First-principles data

[GGA-PBEsol] amorphous-phase IrAl, liquid-quenched (remark: a learned potential made the glass): density d = 12.6 g cm⁻³, volume change from the Pm-3m crystal with as many atoms (uncertain by 0.5 points or more) = 8.2 %
[r²SCAN] InGaZnO₄ in a low-density amorphous state at 5.53 g/cm³, Zn atom (bonded to 5 O; 3.88 Å from the defect) at an O vacancy (charge +2; the missing O was bonded to 2 In, 1 Ga and 1 Zn; nearest metals Ga at 2.2 Å, In at 2.3 Å, In at 2.6 Å, Zn at 3.7 Å and Zn at 3.7 Å) (remark: not checked against measurements; a learned potential made the glass; includes a lasting rearrangement of the glass; without the cell's charged background, about 0.2 eV higher per unit of positive charge; with the core hole its sign may differ): initial-state Zn 1s binding energy relative to the average for zinc in the defect-free film = -0.27 eV, defect-induced initial-state shift in the Zn 1s binding energy of the same atom = 0.19 eV
[r²SCAN+rVV10//rev-vdW-DF2] AlH₃Cl(ads) → AlH₂Cl(ads) + H(ads) on the W(110) surface (remark: this method puts whole depositions too far uphill): reaction energy at infinite separation of the adsorbed species = -0.30 eV
[scalar-relativistic LDA] an isolated pair of neutral K and Mn atoms, lowest electronic state found, relative to the separate atoms (remark: not checked against measurements): interatomic potential energy U(r) at r = 0.2 Å = 9040.7 eV, interatomic potential energy U(r) at r = 0.25 Å = 5654.4 eV, interatomic potential energy U(r) at r = 0.3 Å = 3689.3 eV, interatomic potential energy U(r) at r = 0.35 Å = 2478.9 eV, interatomic potential energy U(r) at r = 0.4 Å = 1720.1 eV, interatomic potential energy U(r) at r = 0.45 Å = 1236.7 eV
[DD-r²SCAN] 4H-SiC (space group P63mc), Ta on Si's site, on the quasi-cubic site of Si, net spin 1 μB at charge 0 and 2 μB at charge -1 (remark: such values missed their lab check): emission FWHM at 0 K for hole capture in charge state -1 = 0.31 eV
[r²SCAN] Cl substituting for Mo at the (112)[1-10] symmetric tilt grain boundary in C11b MoSi2, most stable site, one solute atom per 0.82 nm²: distance between the chlorine solute and its closest silicon neighbor = 2.42 Å, distance between the chlorine solute and its closest molybdenum neighbor = 2.55 Å, Voronoi volume of the Cl solute = 17.3 Å^3
[transition-state theory on ωB97M-V//r²SCAN+rVV10] hydroxylated low-cristobalite SiO₂(101) with 4.9 non-geminal silanols per nm², etch step (*NH)(*O)2SiF + CH3F(g) → (*O)2SiF2···*NH(CH3) (CH3F adding across the Si-N back bond; NH in place of one of the site's O neighbours), surface unit cell of 1.63 nm² (remark: r2SCAN+rVV10 missed its lab check on barriers): log10 of the reaction rate per free site (s⁻¹) from the gas at 1 Torr and 25 °C = -39.4, log10 of the reaction rate per free site (s⁻¹) from the gas at 1 Torr and 250 °C = -21.8, log10 of the reaction rate per free site (s⁻¹) from the gas at 1 Torr and 600 °C = -12.2, log10(k/s⁻¹) from the adsorbed state at 25 °C = -34.0, log10(k/s⁻¹) from the adsorbed state at 250 °C = -14.5, log10(k/s⁻¹) from the adsorbed state at 600 °C = -4.1
[DD-PBE0 on r²SCAN+rVV10 geometries] perovskite SrTiO3 with 1 Ba for Sr in 8 formula units, stress-free, space group R3m (remark: not checked against measurements): calculated electronic band gap = 3.39 eV
[ωB97X-D3(BJ)] gaseous GaClBr2, name: dibromochlorogallium: zero-point vibrational energy (ZPVE) = 0.088 eV
[PBEsol ΔSCF on HSE06 geometries] HfSiO4 on Si(001), mean line of the regular Si atoms inside the amorphous HfSiO4 in a stack (remark: one small model of the interface; the frozen core made Si's shifts 12% too large in test molecules; includes this model's interface dipole): Si 2p core-level shift with respect to the mean binding energy in the silicon interior = 3.10 eV
[ωB97M-V/SMD//B3LYP-D4 with no outer waters] aqueous [Co(C4H13N3)(H2O)3]²⁺, octahedral, quartet, ligand bound by 3 amine N; ligand, in any protonation state: diethylenetriamine: IAO charge on Co = 1.37 e, intrinsic atomic orbital charge on the diethylenetriamine ligand = 0.39 e, mean IAO fragment charge per aquo ligand = 0.08 e, IAO charge on the most positive H = 0.434 e, unpaired spin population on the Co atom = 2.76
[r²SCAN+rVV10] Sc-doped wurtzite AlN with Sc on 45.8% of cation sites, σ = 0, monodomain, single SQS configuration, Al₂₆Sc₂₂N₄₈ (remark: uncertain, as one strain is very soft): piezoelectric charge constant d31 = -24.7 pm/V, piezoelectric charge constant d15 = -1.6 pm/V